Computed values

With r²SCAN, we obtain for Mg on Si's site next to interstitial H in α-quartz SiO2 (space group P3221) (net spin 0 μB at charge +1 and 1 μB at charge 0, in a metastable form at charge 0) (remark: it has rearranged away from the named sites) a mass-weighted displacement ΔQ between the charge states (+1/0) of 8.13 amu^½ Å and a largest displacement of an atom between the charge states (+1/0) of 0.83 Å.
Calculations on interstitial Fe in β-Si3N4 (space group P63/m) (net spin 3 μB at charge +1 and 2 μB at charge 0) with DD-r²SCAN yield a mass-weighted displacement ΔQ between the charge states (+1/0) of 0.70 amu^½ Å and a largest displacement of an atom between the charge states (+1/0) of 0.05 Å.
With HISS, we obtain for Ru on Al's site in wurtzite AlN (space group P63mc) (net spin 0 μB at charge +1 and 1 μB at charge 0) a mass-weighted displacement ΔQ between the charge states (+1/0) of 1.25 amu^½ Å and a largest displacement of an atom between the charge states (+1/0) of 0.16 Å.
With r²SCAN, we obtain for Al-site Sb in alpha-Al₂O₃ (net magnetization 0 μB (q = 0), 1 μB (q = -1)) a mass-weighted displacement ΔQ between the charge states (0/-1) of 3.98 amu^½ Å and a largest displacement of an atom between the charge states (0/-1) of 0.33 Å.
Calculations on Al on La's site in hexagonal La2O3 (space group P-3m1) (net spin 1 μB at charge +1 and 0 μB at charge 0) with r²SCAN yield a mass-weighted displacement ΔQ between the charge states (+1/0) of 3.09 amu^½ Å and a largest displacement of an atom between the charge states (+1/0) of 0.16 Å.
With HSE, we obtain for near-interfacial oxygen vacancy in the Al₂O₃/Si(001) system (interface 1: Al₂O₃/top Si(001) face, depth into amorphous Al₂O₃: 5.4 Å, site coordination: 4 Al) (remark: one site in one model; one charge is only metastable; not converged with the cell's size; a lower structure may be missing; this method missed its lab check; includes rebonding) a mass-weighted displacement ΔQ between the charge states (+2/0) of 13.2 amu^½ Å.
Calculations on a pair made of Si-site Ga and a C vacancy defect in 4H-SiC (on the hexagonal site of Si and the quasi-cubic site of C, magnetic moment 1 μB at charge 0 and 0 μB at charge -1, metastable configuration at charge 0) with DD-r²SCAN yield a mass-weighted displacement ΔQ between the charge states (0/-1) of 2.18 amu^½ Å and a largest displacement of an atom between the charge states (0/-1) of 0.17 Å.
With r²SCAN, we obtain for vanadium (V, which isn't a vacancy) on Hf's site in monoclinic HfO2 (space group P21/c) (net spin 1 μB at charge +2 and 0 μB at charge +1) (remark: the same atoms are lower as another defect; one charge would lose its carrier to a band) a mass-weighted displacement ΔQ between the charge states (+2/+1) of 3.16 amu^½ Å and a largest displacement of an atom between the charge states (+2/+1) of 0.31 Å.
With HISS, we obtain for Pt on Ga's site in InGaZnO4 (space group P2/m) (with its cations ordered, net spin 1 μB at charge +2 and 0 μB at charge +1) a mass-weighted displacement ΔQ between the charge states (+2/+1) of 2.96 amu^½ Å and a largest displacement of an atom between the charge states (+2/+1) of 0.13 Å.
Calculations on the N–vacancy pair in diamond cubic Si (space group Fd3̄m, no. 227) (net magnetization 0 μB (q = +1), 1 μB (q = 0)) with DD-r²SCAN yield a mass-weighted displacement ΔQ between the charge states (+1/0) of 3.53 amu^½ Å and a largest displacement of an atom between the charge states (+1/0) of 0.34 Å.
With r²SCAN, we obtain for Cr on Ga's site in β-Ga2O3 (space group C2/m) (on the Ga site with 6 O neighbours at a mean 2.00 Å, net spin 2 μB at charge +1 and 3 μB at charge 0) a mass-weighted displacement ΔQ between the charge states (+1/0) of 1.26 amu^½ Å and a largest displacement of an atom between the charge states (+1/0) of 0.08 Å.
Calculations on a pair made of N-site As and a H interstitial defect in hexagonal GaN (M_tot = 1 μ_B at q = 0, M_tot = 0 μ_B at q = -1, metastable state at q = 0) with r²SCAN (remark: one charge is never the lowest (negative U)) yield a mass-weighted displacement ΔQ between the charge states (0/-1) of 1.55 amu^½ Å and a largest displacement of an atom between the charge states (0/-1) of 0.12 Å.
Calculations on Y on Si's site in zinc-blende SiGe (space group F-43m) (an ordered alloy, net spin 0 μB at charge +1 and 1 μB at charge 0) with HSE yield a mass-weighted displacement ΔQ between the charge states (+1/0) of 10.17 amu^½ Å and a largest displacement of an atom between the charge states (+1/0) of 0.73 Å.
With HSE, we obtain for H_i near the a-HfO₂/a-Al₂O₃ interface (on the a-HfO₂ side, 2.3 Å from interface 2, bonds: 1 O at charge +1, 2 Hf at charge -1) (remark: one site in one model; its depth differs with its charge; this method missed its lab check; includes rebonding) a mass-weighted displacement ΔQ between the charge states (+1/-1) of 18.4 amu^½ Å.
Calculations on Hg on Zr's site in monoclinic ZrO2 (space group P21/c) (net spin 0 μB at charge 0 and 1 μB at charge -1, in a metastable form at charge -1) with HSE (remark: one charge is never the lowest (negative U)) yield a mass-weighted displacement ΔQ between the charge states (0/-1) of 7.31 amu^½ Å and a largest displacement of an atom between the charge states (0/-1) of 0.47 Å.
Calculations on Ga on Hf's site in HfZrO4 (space group Pc) (net spin 1 μB at charge -2 and 0 μB at charge -3) with HSE (remark: one charge is never the lowest (negative U); the same atoms are lower as another defect) yield a mass-weighted displacement ΔQ between the charge states (-2/-3) of 2.96 amu^½ Å and a largest displacement of an atom between the charge states (-2/-3) of 0.30 Å.